First-principles data

| Formula | Space group | System | Method | Remark | Isotropic ¹¹B hyperfine coupling constant [MHz] | b(¹¹B) (A∥ = a + 2b) [MHz] |
|---|---|---|---|---|---|---|
| h-boron nitride | P63/mmc | B monovacancy neighboring O incorporated on the N sublattice (V_B–O_N), at the measured lattice, charge 0, spin 1, about C2v symmetry, nucleus: B with 3 N at 1.40 to 1.46 Å, 1.4 Å from the atom with the most spin, mean of 2 alike | DFT-HSE06 | in a test radical the isotropic part was over 25% off the all-electron value | -6.36 | 3.60 |